{"formula": "an O vacancy near the interface of monoclinic HfO2(001) on amorphous SiO2", "case": "6.2 Å into the amorphous SiO2 from interface 2, at a site bonded to 2 Si", "xc": "hybrid DFT (HSE06)", "remark": "one site in one model; a metastable level; includes a wider rearrangement of the stack; not converged with the cell's size; this method missed its lab check", "vertical charge-transition level from +2 to +1, measured from the m-HfO₂ valence-band maximum [eV]": 5.60, "E(q = +1, geometry of q = +2) − E(q = +1, relaxed geometry) [eV]": 2.35, "vertical charge-transition level from +1 to +2, measured from the m-HfO₂ valence-band maximum [eV]": 1.07, "E(q = +2, geometry of q = +1) − E(q = +2, relaxed geometry) [eV]": 2.19, "mass-weighted displacement ΔQ between charge states +2 and +1 [amu^½ Å]": 3.3}